r²SCAN predicts that Ag5Au6 (C2/m) has a formation energy of -0.01 eV per atom.
r2SCAN+rVV10 predicts that monoclinic Na2Cd3Br8 (C2/m, monoclinic) has a formation energy of -1.25 eV per atom.
r²SCAN gives orthorhombic Sc3CoGa5 (Amm2, orthorhombic) a formation energy of -0.60 eV per atom.
r²SCAN gives tetragonal KZn2AcF8 (I-4, tetragonal) a formation energy of -3.28 eV per atom.